DFT results

crystal; space group; method; result
RuW3Ta4; Fmmm, No. 69; r2SCAN meta-GGA; formation energy -0.22 eV per atom
NiAgRb2F6; Fm-3m, No. 225; PBEsol+SOC; "density of states within about 0.2 eV of the Fermi level 0.152 states/eV per atom; largest spin moment on one atom 1.044 μB; largest orbital moment on one atom, in size 0.096 μB"